Simulation summary

- Al-doped wurtzite CdSe (P6₃mc) with 6.25% of the Cd sites replaced by Al (1.1×10²¹ cm⁻³), neutral dopants in a periodic supercell, lattice constants fixed at the undoped r2SCAN+rVV10 values, without SOC: r2SCAN (remark: the same calculation in HSE06 missed its lab check; the Fermi level is uncertain) E_F relative to the VB edge 2.511 eV, shift of the absorption edge to higher energy 1.448 eV
- SiHMe3 adsorbed on GaN(0001), with OH on three in four of the top Ga atoms and H2O on the rest, molecularly adsorbed at 0.95 per nm²: r2SCAN+rVV10 (remark: not checked against measurements; the slab has an unscreened polarization field; the surface is metastable, as it has a lower form) adsorption energy E_ads (negative = exothermic) -0.36 eV
- TiSi (Pnma), interstitial S, under 1 bar of S2, if no compound forms: RPBE on rescaled r2SCAN geometries (remark: not checked against measurements) log₁₀ c_eq (dissolved S atoms per host atom, T = 100 °C) -38.8, log₁₀ c_eq (dissolved S atoms per host atom, T = 400 °C) -23.9, log₁₀ c_eq (dissolved S atoms per host atom, T = 800 °C) -17.0
- tetragonal (P42/nmc) Hf0.25Zr0.75O2 with Mg on 6.25% of the cation sites and compensating vacancies on 3.12% of the O sites, stress-free, one quasi-random Zr23Hf7Mg2O62 cell: r2SCAN (remark: not checked against measurements; the tetragonal cell has distorted in this method) smallest pseudocubic lattice constant 5.093 Å, intermediate pseudocubic lattice constant 5.097 Å, longest pseudocubic lattice constant 5.179 Å
- β-Si3N4(0001) surface with 6.0 OH/nm² and 6.0 NH/nm², ordered monolayer of the silanetriol C6H7F9O3Si (O-H* + R-Si(OH)3 → O-Si(OH)2R* + H2O, R = 1H,1H,2H,2H-perfluorohexyl), grafting density 2 molecules/nm², 1 per simulation cell: r2SCAN+rVV10 on rev-vdW-DF2 geometries (remark: this kind of calculation missed its lab check; such changes were mostly too negative; the silanes aren't cross-linked) surface-dipole contribution to the work function change on coating (vacuum-level step, no band bending) -1.41 eV
- dissociation of adsorbed O2 into 2 O adatoms on Rh(111) with PF3 preadsorbed at 3.0 nm⁻², 1.01 nm² surface supercell: rev-vdW-DF2 (remark: this method missed its lab check on clean surfaces' barriers) activation energy from the adsorbed reactant 0.09 eV, E_TS − E(separately adsorbed products) 2.71 eV, change in apparent activation energy relative to the clean surface, both measured from the gas phase 0.01 eV
- zircon-type ZrSiO4, silicon-site platinum (Pt_Si): HSE06 (remark: spin-orbit coupling matters here, and is left out; less sure for a partly filled d or f shell; a charge may not be stable; the host's gap may be too narrow) transition level ε(2-/3-) measured from the VBM 4.96 eV, transition level ε(2-/3-) measured down from the CBM 1.50 eV, transition level ε(3-/4-) measured from the VBM 4.99 eV, transition level ε(3-/4-) measured down from the CBM 1.47 eV
- c-BN:Cd (F-43m) with Cd_B on 6.25% of B sites, 5.3×10²¹ cm⁻³, periodic neutral impurities, r2SCAN lattice of the undoped host, spin-orbit coupling neglected: LAK on r2SCAN geometries (remark: not checked against measurements; its carriers are neither clearly free nor bound) E_C(doped) − E_C(undoped) with the host cores aligned 0.280 eV, fraction of spectral weight preserved at the conduction band edge 86 %, Cd character of the CBM 13 %, exchange splitting of the conduction band minimum (minority minus majority spin) 0.012 eV
- amorphous HfO2 with 6.7 OH per nm², band of the O-H stretch of OH bonded to Hf (one mode per cell) at the reacting site before the step O-H* + HfCl4 → O-HfCl3* + HCl, 1.2 nm² cell: rev-vdW-DF2 (remark: not checked against measurements; one small patch, and a learned potential made the glass) absolute IR intensity A per cell (E-field perpendicular to the surface) 11 km/mol
- adsorbate-free ZrN(100), ordered monolayer of the thiol C6H6S (R-SH → RS* + ½ H2, R = phenyl), grafting density 3.82 molecules/nm², 2 per simulation cell: optB88-vdW on rev-vdW-DF2 geometries (remark: not checked against measurements) per-molecule reaction energy ΔE_r (from the uncoated surface and gaseous reactant, ΔE_r < 0 favorable) -2.45 eV
- hexagonal tantalum nitride (P-62m, #189), vacancy-mediated sodium diffusion, on the Ta sublattice, in a pair with one Ta vacancy: RPBE on r2SCAN geometries (remark: not checked against measurements; may not be converged with the cell's size) solute–vacancy binding enthalpy at 0 K (positive when the pair is bound) -0.46 eV
- reaction Ni(Me-amd)2(g) + Al(CH3)3(g) → NiAl(s) + CH3NC(CH3)NCH2(g) + CH3CHNCH3(g) + 3/2 C2H4(g) + HCN(g) + 5/2 H2(g), Me-amd: N,N'-dimethylacetamidinate: CCSD(T) with measured sublimation enthalpies and rev-vdW-DF2's formation energy of the solid ΔH_r at 298 K 2.11 eV
- CH2C(CH2)NH2* → CH2C(CH2)NH* + H* on Al/Cu-terminated η2-CuAl(001) (axes b < c < a): harmonic transition-state theory on r2SCAN+rVV10//rev-vdW-DF2 (remark: the same calculation in rev-vdW-DF2 missed its lab check on barriers) log10(k_f/s⁻¹) at 200 °C 2.3, log10(k_f/s⁻¹) at 300 °C 4.1, log10(k_f/s⁻¹) at 400 °C 5.3, lg(k_rev/s⁻¹) at 300 °C, site-normalised, unit coverages 0.6
- bare GaAs(110) following fluorine adsorption, 11.8 × 10¹⁴ cm⁻² F added, surface unit cell of 1.35 nm²: r2SCAN+rVV10 (remark: a rebuilt layer, which a real surface needn't reach; this method missed its lab check on level shifts) E_VBM − E_vac for the upper half of the slab -6.98 eV, CBM of the slab's upper half vs. vacuum -5.45 eV
- Si(100)-(2×1), with one OH and one H on each dimer, and every OH on the same side of the row, Ga atom (bonded to 3 Cl, and to O of the surface) of intact adsorbed GaCl3, coverage 0.85 per nm²: PBEsol ΔSCF on r2SCAN+rVV10 geometries (remark: its lab check passed, but had no case like this; the surface is metastable, as it has a lower form; its calibration, in a metal, may not carry over) E_B(Ga 2p3/2) (adsorbate-free surface E_vac = 0, calibrated to one experimental line) 1122.97 eV
- tetragonal germanium dioxide, gallium–silicon complex (Ga_Ge–Si_Ge), charge +1, spin 1, about Cs symmetry, nucleus: Ga with 6 O at 1.87 to 2.10 Å, part of the defect, 2.1 Å from the atom with the most spin: PBEsol on HSE06 geometries (remark: not a gapped ground state in this method) nuclear quadrupole coupling constant (NQCC) of gallium-69 20.6 MHz, local spin population from Voronoi analysis -0.007 electrons